At the G0W0@ωB97X-D3(BJ)//ωB97X-D3(BJ) level, gaseous GeMe3(OtBu) (name: (tert-butoxy)trimethylgermane) (remark: not checked against measurements) shows an ionization energy of occupied level 14, counted from the highest, degenerate levels grouped of 22.2 eV, an ionization energy of occupied level 15, counted from the highest, degenerate levels grouped of 22.9 eV, an ionization energy of occupied level 16, counted from the highest, degenerate levels grouped of 24.7 eV and an ionization energy of occupied level 17, counted from the highest, degenerate levels grouped of 29.9 eV.

According to G0W0@ωB97X-D3(BJ)//ωB97X-D3(BJ), gaseous InMe2(NEtMe) (name: (ethylmethylamido)dimethylindium) (remark: not checked against measurements) has an ionization energy of occupied level 14, counted from the highest, degenerate levels grouped of 21.6 eV, an ionization energy of occupied level 15, counted from the highest, degenerate levels grouped of 23.3 eV, an ionization energy of occupied level 16, counted from the highest, degenerate levels grouped of 23.7 eV, an ionization energy of occupied level 17, counted from the highest, degenerate levels grouped of 23.8 eV, an ionization energy of occupied level 18, counted from the highest, degenerate levels grouped of 23.8 eV and an ionization energy of occupied level 19, counted from the highest, degenerate levels grouped of 26.9 eV.

At the G0W0@ωB97X-D3(BJ)//ωB97X-D3(BJ) level, gaseous Te(iPr)F (name: fluoro(isopropyl)tellurium) (remark: not checked against measurements) shows an ionization energy of occupied level 14, counted from the highest, degenerate levels grouped of 25.6 eV and an ionization energy of occupied level 15, counted from the highest, degenerate levels grouped of 35.4 eV.

At the G0W0@ωB97X-D3(BJ)//ωB97X-D3(BJ) level, gaseous SnCl3(OiPr) (name: trichloro(isopropoxo)tin) (remark: not checked against measurements) shows an ionization energy of occupied level 14, counted from the highest, degenerate levels grouped of 19.8 eV, an ionization energy of occupied level 15, counted from the highest, degenerate levels grouped of 22.9 eV, an ionization energy of occupied level 16, counted from the highest, degenerate levels grouped of 24.9 eV, an ionization energy of occupied level 17, counted from the highest, degenerate levels grouped of 25.2 eV, an ionization energy of occupied level 18, counted from the highest, degenerate levels grouped of 25.9 eV and an ionization energy of occupied level 19, counted from the highest, degenerate levels grouped of 30.8 eV.

According to G0W0@ωB97X-D3(BJ)//ωB97X-D3(BJ), gaseous Ga(acac) (name: (acetylacetonato)gallium) (remark: not checked against measurements) has an ionization energy of occupied level 14, counted from the highest, degenerate levels grouped of 18.2 eV, an ionization energy of occupied level 15, counted from the highest, degenerate levels grouped of 19.4 eV, an ionization energy of occupied level 16, counted from the highest, degenerate levels grouped of 22.8 eV, an ionization energy of occupied level 17, counted from the highest, degenerate levels grouped of 24.3 eV, an ionization energy of occupied level 18, counted from the highest, degenerate levels grouped of 24.9 eV and an ionization energy of occupied level 19, counted from the highest, degenerate levels grouped of 25.1 eV.

At the G0W0@ωB97X-D3(BJ)//ωB97X-D3(BJ) level, gaseous InCl2(OCH2CF3) (name: dichloro(2,2,2-trifluoroethoxo)indium) (remark: not checked against measurements) shows an ionization energy of occupied level 14, counted from the highest, degenerate levels grouped of 17.7 eV, an ionization energy of occupied level 15, counted from the highest, degenerate levels grouped of 17.8 eV, an ionization energy of occupied level 16, counted from the highest, degenerate levels grouped of 19.6 eV, an ionization energy of occupied level 17, counted from the highest, degenerate levels grouped of 21.0 eV, an ionization energy of occupied level 18, counted from the highest, degenerate levels grouped of 22.8 eV and an ionization energy of occupied level 19, counted from the highest, degenerate levels grouped of 24.4 eV.

According to G0W0@ωB97X-D3(BJ)//ωB97X-D3(BJ), gaseous Zn(OtBu)2 (name: bis(tert-butoxo)zinc) (remark: not checked against measurements) has an ionization energy of occupied level 14, counted from the highest, degenerate levels grouped of 17.0 eV, an ionization energy of occupied level 15, counted from the highest, degenerate levels grouped of 17.3 eV, an ionization energy of occupied level 16, counted from the highest, degenerate levels grouped of 17.4 eV, an ionization energy of occupied level 17, counted from the highest, degenerate levels grouped of 17.4 eV, an ionization energy of occupied level 18, counted from the highest, degenerate levels grouped of 18.2 eV and an ionization energy of occupied level 19, counted from the highest, degenerate levels grouped of 18.8 eV.

According to G0W0@ωB97X-D3(BJ)//ωB97X-D3(BJ), gaseous SbMe2(NHtBu) (name: (tert-butylamido)dimethylantimony) (remark: not checked against measurements) has an ionization energy of occupied level 14, counted from the highest, degenerate levels grouped of 22.1 eV, an ionization energy of occupied level 15, counted from the highest, degenerate levels grouped of 22.5 eV, an ionization energy of occupied level 16, counted from the highest, degenerate levels grouped of 23.9 eV and an ionization energy of occupied level 17, counted from the highest, degenerate levels grouped of 27.0 eV.

At the G0W0@ωB97X-D3(BJ)//ωB97X-D3(BJ) level, gaseous SnCl3(OtBu) (name: (tert-butoxo)trichlorotin) (remark: not checked against measurements) shows an ionization energy of occupied level 14, counted from the highest, degenerate levels grouped of 17.1 eV, an ionization energy of occupied level 15, counted from the highest, degenerate levels grouped of 19.1 eV, an ionization energy of occupied level 16, counted from the highest, degenerate levels grouped of 22.9 eV, an ionization energy of occupied level 17, counted from the highest, degenerate levels grouped of 25.1 eV, an ionization energy of occupied level 18, counted from the highest, degenerate levels grouped of 25.3 eV and an ionization energy of occupied level 19, counted from the highest, degenerate levels grouped of 25.8 eV.

According to G0W0@ωB97X-D3(BJ)//ωB97X-D3(BJ), gaseous SeH(NEt2) (name: (diethylamido)hydridoselenium) (remark: not checked against measurements) has an ionization energy of occupied level 14, counted from the highest, degenerate levels grouped of 20.3 eV, an ionization energy of occupied level 15, counted from the highest, degenerate levels grouped of 22.0 eV, an ionization energy of occupied level 16, counted from the highest, degenerate levels grouped of 23.3 eV, an ionization energy of occupied level 17, counted from the highest, degenerate levels grouped of 24.5 eV and an ionization energy of occupied level 18, counted from the highest, degenerate levels grouped of 28.2 eV.

According to G0W0@ωB97X-D3(BJ)//ωB97X-D3(BJ), gaseous Sb(NMe2)3 (name: tris(dimethylamido)antimony) (remark: not checked against measurements) has an ionization energy of occupied level 14, counted from the highest, degenerate levels grouped of 15.6 eV, an ionization energy of occupied level 15, counted from the highest, degenerate levels grouped of 15.7 eV, an ionization energy of occupied level 16, counted from the highest, degenerate levels grouped of 17.5 eV, an ionization energy of occupied level 17, counted from the highest, degenerate levels grouped of 19.8 eV, an ionization energy of occupied level 18, counted from the highest, degenerate levels grouped of 20.7 eV and an ionization energy of occupied level 19, counted from the highest, degenerate levels grouped of 22.6 eV.

According to G0W0@ωB97X-D3(BJ)//ωB97X-D3(BJ), gaseous SnH3(OiPr) (name: trihydrido(isopropoxo)tin) (remark: not checked against measurements) has an ionization energy of occupied level 14, counted from the highest, degenerate levels grouped of 24.3 eV and an ionization energy of occupied level 15, counted from the highest, degenerate levels grouped of 29.9 eV.